Q: What does HSEsol give for Ga$_4$As$_2$O$_9$ (space group P2/m)?
A: The total magnetic moment per atom is 0.00 μB per atom.

Task: estimate the r2SCAN+rVV10 result for InAlF4 (space group P4/mbm).
Answer: total magnetic moment per atom 0.00 μB per atom

Task: estimate the r2SCAN result for Ti5AlGeSi8 (space group I41/a).
Answer: total magnetic moment per atom 0.00 μB per atom

Q: What does PBEsol give for CsMg$_2$Au$_4$ (space group P4/mmm)?
A: The total magnetic moment per atom is 0.00 μB per atom.

Task: estimate the PBEsol result for Ta$_2$WAgP$_2$S$_2$ (space group P-6m2).
Answer: total magnetic moment per atom 0.00 μB per atom

Q: What does r2SCAN give for Fe$_3$Zn (space group Fm-3m)?
A: The total magnetic moment per atom is 1.98 μB per atom.

Task: estimate the r2SCAN+U result for CoSO$_4$ (space group Cmcm).
Answer: total magnetic moment per atom 0.00 μB per atom

Q: What does r2SCAN give for Ir3CuSn4 (space group Pmn21)?
A: The total magnetic moment per atom is 0.00 μB per atom.

Task: estimate the r2SCAN+U result for VP$_2$O$_7$ (space group P-1) (remark: the magnetic order is undecided).
Answer: total magnetic moment per atom 0.10 μB per atom

Task: estimate the r2SCAN result for CsNi$_3$B$_3$ (space group Cmcm).
Answer: total magnetic moment per atom 0.00 μB per atom

Task: estimate the r2SCAN+U+rVV10 result for Tl$_2$Cu$_7$Sn$_2$O$_{12}$ (space group C2/m).
Answer: total magnetic moment per atom 0.00 μB per atom

Q: What does HSE06 give for Ca8PbCu7F32 (space group Cmmm) (remark: the magnetic order is undecided)?
A: The total magnetic moment per atom is 0.02 μB per atom.

Q: What does r2SCAN+rVV10 give for CdSnN2 (space group R-3m)?
A: The total magnetic moment per atom is 0.00 μB per atom.

Q: What does r2SCAN give for CsRuIr$_2$As$_3$ (space group C2/m)?
A: The total magnetic moment per atom is 0.00 μB per atom.

Task: estimate the r2SCAN+rVV10 result for As4O6 (space group P63/mmc).
Answer: total magnetic moment per atom 0.00 μB per atom

Task: estimate the HSE06 result for K3Ba3NbO7 (space group R3).
Answer: total magnetic moment per atom 0.00 μB per atom

Q: What does r2SCAN give for Nb$_5$N$_6$ (space group C2/m)?
A: The total magnetic moment per atom is 0.00 μB per atom.

Task: estimate the r2SCAN result for tetragonal Sn$_6$Co$_4$Tm (space group No. 121) (remark: 4f moments left out).
Answer: total magnetic moment per atom 0.12 μB per atom

Q: What does r2SCAN+rVV10 give for Th$_4$Ge$_3$Bi (space group Pm-3m)?
A: The total magnetic moment per atom is 0.00 μB per atom.

Task: estimate the r2SCAN+rVV10 result for Cu$_3$TiTe$_4$ (space group P-43m).
Answer: total magnetic moment per atom 0.00 μB per atom

Task: estimate the r2SCAN result for HfRh$_2$Pt$_6$ (space group P-31m).
Answer: total magnetic moment per atom 0.00 μB per atom

Task: estimate the r2SCAN result for Zr$_5$Ge$_3$O$_{16}$ (space group I-4).
Answer: total magnetic moment per atom 0.00 μB per atom

Task: estimate the r2SCAN+U result for Rb$_2$AgFeF$_6$ (space group Fm-3m).
Answer: total magnetic moment per atom 0.00 μB per atom

Q: What does r2SCAN give for Nd3Y2Ge3 (space group P63/mcm) (remark: 4f moments left out; the magnetic order is undecided)?
A: The total magnetic moment per atom is 0.11 μB per atom.

Task: estimate the r2SCAN result for ScTaAl$_2$ (space group P4/mmm) (remark: the magnetic order is undecided).
Answer: total magnetic moment per atom 0.00 μB per atom

Q: What does r2SCAN+rVV10 give for Ra$_2$Ba$_2$O(O$_2$)$_3$ (space group P2/m)?
A: The total magnetic moment per atom is 0.00 μB per atom.

Task: estimate the r2SCAN+U+rVV10 result for Ni4Re2O11 (space group P321).
Answer: total magnetic moment per atom 0.00 μB per atom

Task: estimate the r2SCAN+rVV10 result for NiNb$_7$S$_{16}$ (space group P2/m) (remark: the magnetic order is undecided).
Answer: total magnetic moment per atom 0.00 μB per atom

Task: estimate the HSEsol result for ZnGa$_2$P$_4$H$_4$ (space group I-4).
Answer: total magnetic moment per atom 0.00 μB per atom

Q: What does r2SCAN+U give for Ni$_7$O$_8$ (space group Fm-3m)?
A: The total magnetic moment per atom is 0.00 μB per atom.

Q: What does r2SCAN+D4 give for Ti$_2$Nb$_4$N$_3$Cl$_5$F (space group P-1)?
A: The total magnetic moment per atom is 0.00 μB per atom.

Q: What does r2SCAN give for Sr$_2$BeMnO$_5$ (space group Imma)?
A: The total magnetic moment per atom is 0.00 μB per atom.